Task: estimate the Stillinger-Weber (force field) result for Hg7S5SeTe (R3m).
Answer: incompressibility 61 GPa

Q: What does SevenNet-l3i5 (machine-learned potential) give for AgHf3Mn2 (P4/mmm, #123)?
A: The lowest ω_opt(Γ) (< 0 if imaginary) is 38.30 1/cm.

Q: What does MACE-MPA-0 (machine-learned potential) give for BaLiBi (P63/mmc) (+5.4% shear strain between [0001] and [1-100])?
A: The E_strain is 6.547 meV per atom and the stress in shear is 1.161 GPa.

Q: What does PBEsol give for BCGa2Nb4 (P312, #149)?
A: The density of states within about 0.4 eV of the Fermi energy is 0.360 states/eV per atom and the relative energy E_rel (reference: P-31m ordering) is -0.144 meV per atom.

Q: What does r2SCAN give for Al3BGa2N6 (R3, #146)?
A: The E_f is -1.17 eV atom⁻¹.

Q: What does PBEsol+DMFT give for ordered Hf0.5Zr0.5Co2 (P-3m1, #164)?
A: The theoretical band gap is 0.00 eV.

Q: What does rVV10 give for In2PbCl2Br2 (C2/m) (-2.4% biaxial strain in the (001) plane)?
A: The conduction-band effective mass is 0.55 m₀.

Q: What does LDA give for NiO6PtSr2 (R-3, #148)?
A: The density of states within about 0.2 eV of the Fermi energy is 0.605 states/eV per atom.

Q: What does r2SCAN give for CoFe4NiPd2 (I4/mmm, #139) (biaxially strained by +1.2% in the (001) plane)?
A: The magnetic moment is 1.92 μB per atom.

Task: estimate the HSE06 result for CaPbSeO6 (P312).
Answer: conduction-band effective mass 0.41 m₀

Task: estimate the HSE06 result for ordered Mg0.5Zn0.5S0.875Se0.125 (P3m1, #156) (biaxially strained by -3% in the (10-10) plane).
Answer: volume per atom 21.0 Å3/atom

Q: What does r2SCAN give for Sr2NiPdS4 (C2/m) (on the lattice of Sr2NiPdSe4)?
A: The theoretical band gap is 0.48 eV.